Simulation summary

When an isolated pair of neutral Se and Sr atoms (lowest electronic state found) is calculated with scalar-relativistic r2SCAN, the E_HOMO at R = 2.2 Å is -4.07 eV and the E_HOMO at R = 2.4 Å is -4.20 eV.

When the Ni–Pt pair (neutral atoms, isolated) (putative electronic ground state) is calculated with scalar-relativistic r2SCAN, the E_HOMO at R = 1.4 Å is -4.14 eV, the E_HOMO at R = 1.5 Å is -4.06 eV, the E_HOMO at R = 1.6 Å is -4.09 eV, the E_HOMO at R = 1.8 Å is -4.45 eV and the E_HOMO at R = 2 Å is -4.79 eV.

When an isolated pair of neutral V and Fe atoms (lowest electronic state found) is calculated with scalar-relativistic r2SCAN, the E_HOMO at R = 0.2 Å is -4.40 eV, the E_HOMO at R = 0.25 Å is -5.01 eV, the E_HOMO at R = 0.3 Å is -5.56 eV, the E_HOMO at R = 0.35 Å is -6.18 eV, the E_HOMO at R = 0.4 Å is -5.72 eV and the E_HOMO at R = 0.45 Å is -4.34 eV.

When an isolated pair of neutral Ca and I atoms (lowest electronic state found) is calculated with scalar-relativistic r2SCAN, the E_HOMO at R = 1.2 Å is -3.22 eV, the E_HOMO at R = 1.3 Å is -3.24 eV, the E_HOMO at R = 1.4 Å is -3.03 eV, the E_HOMO at R = 1.5 Å is -3.15 eV, the E_HOMO at R = 1.6 Å is -3.19 eV and the E_HOMO at R = 1.8 Å is -3.14 eV.

We ran scalar-relativistic r2SCAN on the Be–Ca pair (neutral atoms, isolated) (putative electronic ground state) and found that its E_HOMO at R = 0.07 Å is -3.61 eV, its E_HOMO at R = 0.1 Å is -3.60 eV, its E_HOMO at R = 0.125 Å is -2.95 eV, its E_HOMO at R = 0.15 Å is -3.19 eV, its E_HOMO at R = 0.2 Å is -3.58 eV and its E_HOMO at R = 0.25 Å is -3.51 eV.

When the K–Ti pair (neutral atoms, isolated) (putative electronic ground state) is calculated with scalar-relativistic r2SCAN, the E_HOMO at R = 0.2 Å is -6.50 eV, the E_HOMO at R = 0.25 Å is -4.85 eV, the E_HOMO at R = 0.3 Å is -4.42 eV, the E_HOMO at R = 0.35 Å is -4.52 eV, the E_HOMO at R = 0.4 Å is -3.17 eV and the E_HOMO at R = 0.45 Å is -5.04 eV.

When an isolated neutral Ni–Ni atom pair (putative electronic ground state) is calculated with scalar-relativistic r2SCAN, the E_HOMO at R = 2 Å is -3.65 eV.

We ran scalar-relativistic r2SCAN on the Fe–Zr pair (neutral atoms, isolated) (putative electronic ground state) and found that its E_HOMO at R = 1.2 Å is -3.66 eV, its E_HOMO at R = 1.3 Å is -3.71 eV, its E_HOMO at R = 1.4 Å is -3.79 eV, its E_HOMO at R = 1.5 Å is -3.90 eV, its E_HOMO at R = 1.6 Å is -4.02 eV and its E_HOMO at R = 1.8 Å is -3.74 eV.

When the Ge–Nb pair (neutral atoms, isolated) (putative electronic ground state) is calculated with scalar-relativistic r2SCAN, the E_HOMO at R = 0.3 Å is -3.47 eV, the E_HOMO at R = 0.35 Å is -3.15 eV, the E_HOMO at R = 0.4 Å is -3.23 eV, the E_HOMO at R = 0.45 Å is -3.61 eV, the E_HOMO at R = 0.5 Å is -4.09 eV and the E_HOMO at R = 0.6 Å is -4.41 eV.

When an isolated pair of neutral N and Ar atoms (lowest electronic state found) is calculated with scalar-relativistic r2SCAN, the E_HOMO at R = 0.8 Å is -3.71 eV, the E_HOMO at R = 0.9 Å is -3.86 eV, the E_HOMO at R = 1 Å is -4.08 eV, the E_HOMO at R = 1.1 Å is -4.29 eV, the E_HOMO at R = 1.2 Å is -4.44 eV and the E_HOMO at R = 1.3 Å is -4.54 eV.

When the C–I pair (neutral atoms, isolated) (putative electronic ground state) is calculated with scalar-relativistic r2SCAN, the E_HOMO at R = 1.8 Å is -4.88 eV and the E_HOMO at R = 2 Å is -5.39 eV.

We ran scalar-relativistic r2SCAN on the Zn–Re pair (neutral atoms, isolated) (putative electronic ground state) and found that its E_HOMO at R = 0.8 Å is -4.34 eV, its E_HOMO at R = 0.9 Å is -4.35 eV, its E_HOMO at R = 1 Å is -4.40 eV, its E_HOMO at R = 1.1 Å is -4.68 eV, its E_HOMO at R = 1.2 Å is -4.66 eV and its E_HOMO at R = 1.3 Å is -4.44 eV.

We ran scalar-relativistic r2SCAN on an isolated pair of neutral Li and Na atoms (lowest electronic state found) and found that its E_HOMO at R = 0.25 Å is -4.01 eV, its E_HOMO at R = 0.3 Å is -3.99 eV, its E_HOMO at R = 0.35 Å is -3.98 eV, its E_HOMO at R = 0.4 Å is -3.84 eV, its E_HOMO at R = 0.45 Å is -3.82 eV and its E_HOMO at R = 0.5 Å is -3.89 eV.

We ran scalar-relativistic r2SCAN on the Mg–Au pair (neutral atoms, isolated) (putative electronic ground state) and found that its E_HOMO at R = 0.6 Å is -6.02 eV, its E_HOMO at R = 0.7 Å is -5.29 eV, its E_HOMO at R = 0.8 Å is -5.02 eV, its E_HOMO at R = 0.9 Å is -4.98 eV, its E_HOMO at R = 1 Å is -4.37 eV and its E_HOMO at R = 1.1 Å is -4.12 eV.

When the Ar–Lu pair (neutral atoms, isolated) (putative electronic ground state) is calculated with scalar-relativistic r2SCAN, the E_HOMO at R = 0.7 Å is -3.40 eV, the E_HOMO at R = 0.8 Å is -3.69 eV, the E_HOMO at R = 0.9 Å is -3.15 eV, the E_HOMO at R = 1 Å is -3.43 eV, the E_HOMO at R = 1.1 Å is -3.82 eV and the E_HOMO at R = 1.2 Å is -3.56 eV.

We ran scalar-relativistic r2SCAN on the Mg–I pair (neutral atoms, isolated) (putative electronic ground state) and found that its E_HOMO at R = 1.8 Å is -4.08 eV, its E_HOMO at R = 2 Å is -4.32 eV, its E_HOMO at R = 2.2 Å is -4.57 eV and its E_HOMO at R = 2.4 Å is -4.83 eV.

When an isolated pair of neutral He and Cs atoms (lowest electronic state found) is calculated with scalar-relativistic r2SCAN, the E_HOMO at R = 1.4 Å is -2.37 eV, the E_HOMO at R = 1.5 Å is -2.31 eV, the E_HOMO at R = 1.6 Å is -2.27 eV, the E_HOMO at R = 1.8 Å is -2.21 eV, the E_HOMO at R = 2 Å is -2.19 eV and the E_HOMO at R = 2.2 Å is -2.18 eV.

When the W–Hg pair (neutral atoms, isolated) (putative electronic ground state) is calculated with scalar-relativistic r2SCAN, the E_HOMO at R = 1 Å is -4.75 eV, the E_HOMO at R = 1.1 Å is -4.96 eV, the E_HOMO at R = 1.2 Å is -4.95 eV, the E_HOMO at R = 1.3 Å is -4.71 eV, the E_HOMO at R = 1.4 Å is -4.24 eV and the E_HOMO at R = 1.5 Å is -4.28 eV.

We ran scalar-relativistic r2SCAN on the Ir–Pb pair (neutral atoms, isolated) (putative electronic ground state) and found that its E_HOMO at R = 1.6 Å is -4.93 eV, its E_HOMO at R = 1.8 Å is -4.51 eV, its E_HOMO at R = 2 Å is -5.21 eV, its E_HOMO at R = 2.2 Å is -4.95 eV and its E_HOMO at R = 2.4 Å is -4.72 eV.

When the Na–Nb pair (neutral atoms, isolated) (putative electronic ground state) is calculated with scalar-relativistic r2SCAN, the E_HOMO at R = 1.8 Å is -3.56 eV, the E_HOMO at R = 2 Å is -2.78 eV, the E_HOMO at R = 2.2 Å is -2.56 eV, the E_HOMO at R = 2.4 Å is -2.44 eV and the E_HOMO at R = 2.6 Å is -3.41 eV.

When the K–Cr pair (neutral atoms, isolated) (putative electronic ground state) is calculated with scalar-relativistic r2SCAN, the E_HOMO at R = 1.1 Å is -3.25 eV, the E_HOMO at R = 1.2 Å is -3.12 eV, the E_HOMO at R = 1.3 Å is -2.72 eV, the E_HOMO at R = 1.4 Å is -2.43 eV, the E_HOMO at R = 1.5 Å is -2.87 eV and the E_HOMO at R = 1.6 Å is -3.00 eV.

We ran scalar-relativistic r2SCAN on an isolated pair of neutral Mn and Rb atoms (lowest electronic state found) and found that its E_HOMO at R = 2 Å is -2.79 eV, its E_HOMO at R = 2.2 Å is -2.52 eV, its E_HOMO at R = 2.4 Å is -2.22 eV, its E_HOMO at R = 2.6 Å is -1.98 eV, its E_HOMO at R = 2.8 Å is -1.82 eV and its E_HOMO at R = 3 Å is -1.70 eV.

When the Al–Rb pair (neutral atoms, isolated) (putative electronic ground state) is calculated with scalar-relativistic r2SCAN, the E_HOMO at R = 1.8 Å is -3.09 eV, the E_HOMO at R = 2 Å is -2.98 eV, the E_HOMO at R = 2.2 Å is -2.86 eV, the E_HOMO at R = 2.4 Å is -2.74 eV, the E_HOMO at R = 2.6 Å is -2.63 eV and the E_HOMO at R = 2.8 Å is -2.52 eV.

We ran scalar-relativistic r2SCAN on the Kr–La pair (neutral atoms, isolated) (putative electronic ground state) and found that its E_HOMO at R = 2.4 Å is -2.58 eV, its E_HOMO at R = 2.6 Å is -2.72 eV, its E_HOMO at R = 2.8 Å is -2.85 eV, its E_HOMO at R = 3 Å is -2.61 eV, its E_HOMO at R = 3.25 Å is -2.72 eV and its E_HOMO at R = 3.5 Å is -2.80 eV.